Simulation summary

monoclinic HfO2 [P21/c], Nb on Hf's site next to S on O's site, charge 0, spin 1/2, on the O site with 3 Hf at a mean 2.08 Å, about C1 symmetry, nucleus: S with 1 Nb at 2.31 Å and 2 Hf at 2.38 to 2.53 Å, part of the defect, 2.31 Å from the atom with the most spin
functional: r2SCAN on HSE06 geometries
local spin population from Voronoi analysis: 0.029 electrons

4H-silicon carbide [P6_3mc, no. 186], As-Si pair (As_Si–Si_C), 4H polytype, charge 0, spin 1/2, on the hexagonal site of C and the quasi-cubic site of Si, about Cs symmetry, nucleus: C with 3 Si at 1.87 Å and 1 As at 1.98 Å, 1.98 Å from the atom with the most spin
functional: r2SCAN on HSE06 geometries
remark: this charge is never the stable one
local spin population from Voronoi analysis: 0.123 electrons

HfZrO4 (HZO) [Pc, no. 7], Ag substituting for Hf (Ag_Hf), polar orthorhombic phase, Hf and Zr in alternate (001) planes, charge 0, spin 1/2, about C1 symmetry, nucleus: Zr with 7 O at 2.02 to 2.27 Å, 2.1 Å from the atom with the most spin
functional: hybrid DFT (HSE06)
local spin population from Voronoi analysis: -0.015 electrons
local s-channel spin population (PAW-sphere projection): -0.003 electrons
l = 1 component of the spin population in the atom's PAW sphere: -0.001 electrons
d-projected spin magnetization within the atom's PAW sphere: -0.011 electrons